rhombohedral Cd5 Se6 Te2 Zn3 (space group R3m, No. 160), neutral interstitial Te (Te(i)), 48-atom host supercell
functional: DFT-HSE06
largest atomic shift in the host crystal: 1.846 angstrom

tetragonal Ba2 S1 (space group P4/nmm, No. 129), neutral interstitial Ba (Ba(i)), 24-atom host supercell
functional: DFT-r2SCAN
largest atomic shift in the host crystal: 0.162 angstrom

monoclinic Cd2 O8 Si2 Sn1 (space group C2/m, No. 12), neutral interstitial O (O(i)), 26-atom host supercell
functional: DFT-r2SCAN
largest atomic shift in the host crystal: 1.793 angstrom

rhombohedral As1 Ga7 P6 (space group R3m, No. 160), neutral Cu interstitial (Cu(i)), 42-atom host supercell
functional: DFT-r2SCAN
largest atomic shift in the host crystal: 0.073 angstrom

cubic Ba1 Ca1 Fe1 O6 Sr1 (space group F-43m, No. 216), neutral H interstitial (H(i)), 30-atom host supercell
functional: DFT-r2SCAN
largest atomic shift in the host crystal: 0.467 angstrom

cubic Fe1 Pt1 Sc2 (space group Fm-3m, No. 225), neutral O interstitial (O(i)), 32-atom host supercell
functional: DFT-r2SCAN
largest atomic shift in the host crystal: 0.455 angstrom

tetragonal Ga1 Pd1 Rh1 (space group I4mm, No. 107), neutral Rh on the Ga site (Rh(Ga)), 27-atom host supercell
functional: DFT-r2SCAN
largest atomic shift in the host crystal: 0.130 angstrom

Pt3Se4 (space group R-3m), neutral N interstitial, 28-atom cell
functional: r2SCAN+rVV10
largest atomic shift in the host crystal: 0.521 angstrom